Calculated properties

rhombohedral Co3Ni2Si10 (R-3m, no. 166), (11-20) biaxial strain, ε = -2.4%
functional: MACE-MPA-0 (machine-learned potential)
mean atomic volume: 13 Å³/atom